Simulation summary

When a neutral Zn-site vacancy (next to 2 Zn) in Sr3Zn3Al (space group P-1) (supercell size: 28 atoms, reference: pure elements) is calculated with MACE-MPA-0 (machine-learned potential), the defect formation enthalpy ΔHf is 0.74 eV.

When W incorporated on the Sc sublattice (5-fold site) in Sc8Ru2Al (space group Cm) (1 of 24 replaced) is calculated with DFT (r2SCAN) (remark: doubtful: the average over energy may be far from the value at the Fermi level itself, and can even change the other way), the D(E) averaged from about 0.4 eV below to about 0.4 eV above EF is 0.747 states/eV per atom.

When Te incorporated on the Se sublattice (site 1 of 2) in a sheet of Pt3S2Se4 (1 of 12 replaced) is calculated with DFT-LDA (remark: doubtful: it includes the strain energy of another functional's geometry), the ΔE_sub is 0.18 eV.

We ran DFT (PBEsol) on a Tl2TiO3(100) slab (space group Pnma) (6.3 Å thick film) and found that its ionization potential (IP) is 5.19 eV.